Simulation summary

- Na₃AsTe₃ [R3m, #160]: DFT (r2SCAN) magnetic moment per atom 0.0 μB per atom